| Crystal | Symmetry | Method | Remark | Formation enthalpy [eV per atom] |
|---|---|---|---|---|
| FeHf₂In | P4/mmm, tetragonal | r²SCAN | doubtful: it relaxed to a cell whose proportions differ from the given one's by over 8% | -0.2 |
| Au₂GaMn | Fm3̄m, cubic | PBEsol | - | -0.1 |